Simulation summary

Calculations on CoTe (cobalt(II) telluride) (space group P6_3/mmc) with MACE-MPA-0 (machine-learned potential) yield a V/N of 17.7 Å³/atom.
Calculations on MgTi4O8 (space group R-3m) (+1.6% biaxial strain in the (0001) plane) with r2SCAN yield a length of lattice vector a of 6.082 Å, a c-axis length of 13.97 Å, a D_calc of 3.825 g/cm3, a mean NN distance of 2.015 Å, a min. Mg–1NN distance of 2.168 Å and a longest Mg bond length in the first coordination shell of 2.168 Å.
Calculations on LiTaO3 (lithium tantalate) (space group R-3c) (-1% uniaxial deformation along [0001]) with HSE06@PBE (remark: doubtful: the step to a band edge, which was taken from another method's bands, may not hold here) yield a calculated bandgap of 5.17 eV. In the lab, unstrained LiTaO3 (R3c) shows a band gap of 4.7 eV.
Calculations on zinc-blende gallium phosphide (space group F-43m) with WC yield a calculated Eg^dir of 1.480 eV. Experimentally, it has a smallest direct gap of 2.88 eV (0 K, optical absorption).
With PBE, we obtain for alpha-nickel(II) sulfide (space group P6_3/mmc) (+1.2% (0001) biaxial strain) an average DOS within approximately ±0.2 eV of the Fermi level of 0.683 states/eV per atom, a Fermi-surface average of vF of 3.489 10⁵ m/s, an elastic strain energy of 2.647 meV/atom and a ⟨σ∥⟩ (tension positive) of 2.689 GPa.
With PBEsol, we obtain for IrO2 (iridium oxide) (space group P4_2/mnm) (-1% uniaxial deformation along [110]) a lowest Γ-point phonon frequency excluding acoustic modes (imaginary reported as negative) of 173.8 1/cm.
With LDA, we obtain for Bi2Sr2CaCu2O8 (Bi2212) (space group I4/mmm) a formation energy from the elements of -2.11 eV/atom.
With PET-OMat-S (machine-learned potential), we obtain for SnGe2Si3N8 (space group C2/m) a V/N of 9.9 Å³/atom.
Calculations on Pb2HfTiO6 (space group I4mm) (+2% biaxial strain in the (100) plane) with PET-OMAD-S+D3(BJ) (machine-learned potential) yield a V/N of 13.1 Å³/atom.
Calculations on Cd2HgS3 (space group P3m1) with PBE yield a directional harmonic mean hole mass ⟨1/mh*⟩⁻¹ of 0.141 m_0.
Calculations on MgCdF4 (space group Cmmm) (-3% (010) biaxial strain) with PBE yield a V/N of 13.0 Å³/atom.
With PET-OMat-S (machine-learned potential), we obtain for TaMoCo2 (space group Cmmm) a lowest Γ-point phonon frequency excluding acoustic modes (imaginary reported as negative) of 64.62 1/cm.
With PBE, we obtain for PbSi4C5 (space group R3m) (-1.2% biaxial strain in the (0001) plane) a V/N of 11.7 Å³/atom.
Calculations on BaSrPb6 (space group Fm-3m) with r2SCAN (remark: doubtful) yield an average DOS within approximately ±0.2 eV of the Fermi level of 0.327 states/eV per atom.
With PBEsol, we obtain for O3-NaCoO2 (space group R-3m) a directional harmonic mean hole mass ⟨1/mh*⟩⁻¹ of 4.371 m_0.
With MACE-MPA-0 (machine-learned potential), we obtain for PtPd2NiSi4 (space group Pm) (-1% uniaxial deformation along [100]) a V/N of 14.2 Å³/atom.
Calculations on Cd2ZnTe3 (space group I-4m2) (-3% uniaxial deformation along [001]) with bond-order (force field) yield an elastic strain energy of 2.955 meV/atom and a uniaxial stress (+ tensile, − compressive) of -0.963 GPa.
Calculations on Sn2CGe (space group P-4m2) with PET-OMAD-S (machine-learned potential) (remark: without LO-TO splitting) yield a highest-frequency Γ mode without LO–TO splitting of 488 1/cm.
With r2SCAN, we obtain for MgAu2C2 (space group P-3m1) an average DOS within approximately ±0.2 eV of the Fermi level of 0.502 states/eV per atom.
With MACE-MPA-0 (machine-learned potential), we obtain for Mg2Zn2S3Se (space group P3m1) (+0.8% (10-10) biaxial strain) a V/N of 22.9 Å³/atom.
With PBE0@PBE, we obtain for HfSnSi2O8 (space group P2) (+2% (010) biaxial strain) a calculated bandgap of 5.66 eV.
With rSCAN, we obtain for Ti3Al3C5 (space group P6_3/mmc) (+2% (0001) biaxial strain) an average DOS within approximately ±0.4 eV of the Fermi level of 0.134 states/eV per atom.
Calculations on Fe7Ni (space group P4/mmm) with PBE yield a length of lattice vector a of 2.856 Å, a c-axis length of 11.34 Å, a D_calc of 8.072 g/cm3, a mean NN distance of 2.465 Å, a min. Fe–1NN distance of 2.462 Å and a longest Fe bond length in the first coordination shell of 2.477 Å.
Calculations on PbCaTi2O6 (space group P4/mmm) with PBE yield a directional harmonic mean hole mass ⟨1/mh*⟩⁻¹ of 0.488 m_0.